DFT results

| Compound | Case | Functional | Remark | Energy as two hydroxyls less that as the whole molecule [eV] |
|---|---|---|---|---|
| one added water molecule (whole or as two hydroxyls) in amorphous Ga2O3 | mean over sites beside voids | HSE06 hybrid DFT | a learned potential made the glass; not checked against measurements, and a related check on crystals missed | -0.43 |
| interstitial H2O (molecular or as 2 OH) in a-In-Ga-Zn-O with In:Ga:Zn = 1:1:2 | at a site beside a void where it rests at charge 0 as two hydroxyls, with O bonded to Zn at 2.06 Å, Zn at 2.08 Å, In at 2.18 Å, and O bonded to Ga at 1.90 Å, Zn at 2.07 Å | HISS | a learned potential made the glass; not checked against measurements, and a related check on crystals missed; one site in one model; includes a lasting rearrangement of the glass | -0.54 |
| one added water molecule (whole or as two hydroxyls) in amorphous In-Ga oxide (In:Ga = 2:1) | mean over sites beside voids | HSE06 hybrid DFT | a learned potential made the glass; not checked against measurements, and a related check on crystals missed | -0.61 |
| single H₂O (molecular or dissociated into 2 OH) in a-InGaO (In:Ga = 3:1) | at a site beside a void where it rests at charge 0 as two hydroxyls, with O bonded to Ga at 2.17 Å, In at 2.21 Å, In at 2.29 Å, and O bonded to In at 2.16 Å, In at 2.19 Å, In at 2.35 Å | HSE06 (relaxed in HSE06) | a learned potential made the glass; not checked against measurements, and a related check on crystals missed; one site in one model | -1.22 |